According to DFT (r2SCAN), Cu (fcc) sigma-3 (111)[11̄0] symmetric tilt grain boundary containing Li (lowest-energy site, one solute atom per 0.66 nm²) has a solute-to-nearest-Cu distance for the Li solute of 2.54 angstrom, a net atomic charge of the Li solute (Bader) of 0.84 e and a Voronoi atomic volume of segregated Li of 11.6 Å^3.